Calculations on a Ga dangling bond with three N back-bonds plus an added S atom near the interface between SiO2 and the polar faces of GaN (depth 0.7 Å in the GaN, Ga-polar (0001) face against SiO2, interface 1) with hybrid DFT (HSE06) (remark: one site in one model; the passivant also bonds to other atoms; this method missed its lab check) yield an isotropic part of the 33S hyperfine tensor at the atom with the largest spin, charge state +2 of 31.7 MHz.